crystal  system  functional  remark  result
conversion of AlI* + H* to Al* + HI* over the molybdenum (111) surface  -  r2SCAN+rVV10//rev-vdW-DF2  this method puts whole depositions too far uphill  reaction energy (each species adsorbed separately) 1.85 eV
bare Cu(110) slab  reaction [C4H9S]* + Hf(NMe2)4 → NMe2* + [C4H9S]Hf(NMe2)3 (Hf(NMe2)4 = tetrakis(dimethylamido)hafnium) at a full inhibitor layer of butanethiol (bound by BuSH → C4H9S* + ½ H2; 5.6 per nm²), less one molecule per cell,, A = 1.08 nm² per cell  rev-vdW-DF2//r2SCAN+rVV10  not checked against measurements; a surface atom is drawn up, over an unknown barrier  reaction energy (from the separated reactants to the separated products) 1.99 eV